Q: What does r²SCAN give for Tl2BaSn2Te4 (space group C2/m, no. 12) (+3% uniaxial strain along [010])?
A: The unit-cell parameter a is 18.47 Å, the unit cell dimension b is 4.620 Å, the cell length c is 8.936 Å, the density is 6.350 g cm⁻³, the average nearest-neighbor distance is 3.088 Å and the min. Ba–1NN distance is 3.437 Å.

Q: What does PBEsol give for Rb2SnCl4Br2 (space group I4/mmm, no. 139)?
A: The static dielectric constant κ is 9.

Q: What does HSE06+D3 give for AuPS2 (space group Cm, no. 8) (+0.8% uniaxial strain along [001])?
A: The theoretical min. direct gap is 1.254 eV, the strain-induced change in total energy is 0.367 meV atom⁻¹ and the axial stress under uniaxial loading (tensile positive) is 0.447 GPa.

Q: What does HISS+SOC give for Ta2HfW3 (space group Cmmm, no. 65)?
A: The theoretical bandgap energy is 0.0 eV.